DFT results

aqueous-phase B–O bond scission by HF + H3O⁺ in the B2O3 model cluster B(OH)2-OB(OH)2, 3 more waters included explicitly, 1 mol dm⁻³ etchant with its components already associated, proceeds associatively / ωB97M-V/SMD//B3LYP-D4 (remark: this method missed its lab check; in ωB97M-V/SMD it lies below a neighboring minimum, so is no barrier from that side) / Gibbs energy of the second transition state relative to the separated reactants (2 H transfers, 25 °C): 19.5 kJ/mol
amorphous InGaZnO4 (cooled at 270 K/ps), O atom (bonded to 2 In and 2 Zn; 3.59 Å from the defect) at an O vacancy holding one H (charge -1; as H on metal; the missing O was bonded to 1 In, 1 Ga and 1 Zn; nearest metals Zn at 1.6 Å, In at 2.0 Å, Ga at 2.5 Å, Zn at 3.1 Å and Zn at 3.5 Å) / DFT (r2SCAN) (remark: not checked against measurements; a learned potential made the glass; it may ionize in a larger cell; metals trap two of the electrons, and in HSE06 such forms are almost never as stable as charge +1; includes a lasting rearrangement of the glass; without the cell's charged background, about 0.2 eV higher per unit of positive charge; with the core hole its sign may differ) / initial-state O 1s binding-energy shift (relative to its element's mean in the defect-free film): -0.08 eV / initial-state O 1s binding-energy shift (relative to the same atom without the defect): -0.01 eV
clean Si0.5Ge0.5(100)-p(2×2) with buckled dimers, (tert-butyl)phosphine adsorbed, simulation cell cross-section 1.22 nm² / transition-state theory on HSE06-D3(BJ)//r²SCAN+rVV10 (remark: not checked against measurements; one random arrangement of the alloy) / Arrhenius activation energy of molecular desorption (250 °C): 1.85 eV / log10 of the rate constant of molecular desorption in s⁻¹ (150 °C): -4.7 / log10 of the rate constant of molecular desorption in s⁻¹ (250 °C): -0.5 / log10 of the rate constant of molecular desorption in s⁻¹ (350 °C): 2.4 / log10 of the rate constant of molecular desorption in s⁻¹ (450 °C): 4.4
CoSi (space group P213), free-standing 0.66 nm thick (100) film, 12 atomic layers, both faces Co/Si-terminated and cut 0.87 Å above the next Co/Si layer, with 5.2 O atoms/nm² adsorbed in an ordered layer on the top face, 300 K, current along the more conductive in-plane <100> axis / RPBE on rescaled r²SCAN geometries (remark: not checked against measurements) / ballistic conductance per width: 1.63 G₀/nm / ballistic conductance per cross-sectional area: 0.189 ×10¹⁵ S/m² / ratio to the bulk's ballistic conductance per area: 2.50 / ratio to the bulk's conductivity (at the same constant relaxation time): 2.51 / share of the ballistic conductance in the majority spin channel: 81 %